formula, case, functional, remark, result
pristine copper (111) substrate, "surface Cu atom (bonded to 9 Cu, and to O of the adsorbate; 0.1 Å above the adsorbate-free surface's top heavy atom; one of 2 alike) beside intact adsorbed Hf(OMe)4, coverage 1.14 per nm²", r²SCAN ΔSCF on r²SCAN+rVV10 geometries, "its lab check passed, but had no case like this", "EB(Cu 2p3/2) (EF = 0, calibrated to one experimental line) 932.40 eV; Cu 2p3/2 BE shift from the substrate signal -0.40 eV; ΔBE_initial(Cu 2p3/2) vs. substrate peak -0.26 eV; core-hole screening contribution to the Cu 2p3/2 BE shift relative to the substrate signal -0.14 eV"
amorphous InGaZnO4 with a low mass density of 4.75 g cm⁻³, "O atom (bonded to 2 Ga and 1 Zn; 3.92 Å from the defect) at interstitial H (charge +1; as a hydroxyl; nearest metals Zn at 2.4 Å, Zn at 2.4 Å, Ga at 2.7 Å, In at 2.9 Å and Zn at 3.4 Å)", r²SCAN, such values missed their lab check; a learned potential made the glass, ¹⁷O quadrupolar coupling constant C_Q 5.49 MHz; ηQ 0.51
a-InGaZnO (In:Ga:Zn = 3:1:2), "O atom (bonded to 2 In and 1 Ga at 1.90 to 2.20 Å), defect-free, quenched sample 6", r²SCAN, such values missed their lab check; a learned potential made the glass, ¹⁷O quadrupolar coupling constant C_Q -4.21 MHz; ηQ 0.67
"W native oxide, modeled as a-WO3 with 4.1 OH/nm²", "reaction C2H3O2* + H* → AcOH at a full inhibitor layer of acetic acid (bound by AcOH + OH* → C2H3O2* + H2O; 3.4 per nm²), 1.46 nm² cell", transition-state theory on optB88-vdW//r²SCAN+rVV10, r2SCAN+rVV10 missed its lab check on layers' densities and losses; a higher saddle may lie on the way; one patch of a glass that a learned potential made; the loss may only thin the layer, "log10 of the site-normalized net reaction rate in s⁻¹ at 150 °C, with competing channels neglected 1.1; log10 of the site-normalized net reaction rate in s⁻¹ at 250 °C, with competing channels neglected 4.3; log10 of the site-normalized net reaction rate in s⁻¹ at 350 °C, with competing channels neglected 6.3; log10 of the site-normalized net reaction rate in s⁻¹ at 450 °C, with competing channels neglected 7.4"
the reaction AlFI3* → AlI3* + F* on Al/Rh-terminated RhAl(110), -, rev-vdW-DF2, this method puts whole depositions too far uphill; an adsorbate has partly split, ΔE_rxn (species adsorbed separately) 1.13 eV
elementary step AlCl3F* + * → AlCl2F* + Cl* on Al3Ta(110) with Al termination, -, optB88-vdW//rev-vdW-DF2, the same calculation in rev-vdW-DF2 missed its lab check, "forward barrier Ea,fwd, referenced to the adsorbed reactant 0.01 eV"
an O dangling bond (backed by one Si) with added H near the interface of SiO2 on Si(111), 4.2 Å into the amorphous SiO2 from interface 1, r²SCAN, one site in one model; the defect moves or rebonds away from this site; a lower structure may be missing; the same calculation in HSE06 missed its lab check, binding energy (positive if bound) relative to interstitial H 5.3 Å into the amorphous SiO2 (Fermi level at the VBM of Si) 1.56 eV; binding energy (positive if bound) relative to interstitial H 5.3 Å into the amorphous SiO2 (Fermi level at mid-gap of Si) 2.32 eV; binding energy (positive if bound) relative to interstitial H 5.3 Å into the amorphous SiO2 (Fermi level at the CBM of Si) 3.05 eV
"ZrO2:La (Pca2₁, 6.25% cation-site substitution, 1.56% of O sites vacant for charge balance)", "stress-free, one quasi-random Zr30La2O63 cell, uniform polarization reversal with oxygen crossing the cation planes, through Pbcm", LDA, the same calculation in r2SCAN+rVV10 missed its lab check; real films switch at far lower fields, "forward intrinsic coercive field (maximum-slope estimate from the switching path) 15.2 MV/cm; intrinsic coercive field from max. dE/dP along the path, backward switching 14.5 MV/cm"
O + Ge system (two neutral atoms in free space), "lowest electronic state found, classical scattering by the repulsive part of the potential, by centre-of-mass energy", scalar-relativistic Hartree-Fock, not checked against measurements, transport cross section at 100 eV 2.46 Å²; transport cross section at 300 eV 1.41 Å²; transport cross section at 1000 eV 0.659 Å²; transport cross section at 3000 eV 0.296 Å²
amorphous In-Zn oxide (In:Zn = 1:2), "In atom (bonded to 6 O; 3.34 Å from the defect) at an O vacancy holding two H (charge 0; as two H on metals; the missing O was bonded to 4 In; nearest metals In at 2.3 Å, In at 2.6 Å, In at 2.6 Å, In at 2.8 Å and Zn at 3.0 Å)", LAK on r²SCAN geometries, "such values missed their lab check, which had only other elements; a learned potential made the glass; the sign means little, as η is near 1", C_Q (e²qQ/h) of ¹¹⁵In 199 MHz
gaseous Ti(SH)3⁻, "triplet, anion of: tris(sulfanyl)titanium", r²SCAN-D4//ωB97X-D3(BJ), "the singlet is spin-contaminated, so the true gap is probably about twice this", ΔE_elec(singlet − triplet) 0.24 eV
bare Pt(111), "tetrakis(dimethylamido)hafnium adsorbed on a full inhibitor layer of butanethiol (bound by BuSH → C4H9S* + ½ H2; 5.4 per nm²), 1.67 nm² cell, gas at 10 Pa", transition-state theory on optB88-vdW//r²SCAN+rVV10, not checked against measurements; with estimated vibrations, "lg θeq for molecular adsorption at 250 °C, with no reactions considered -8.2"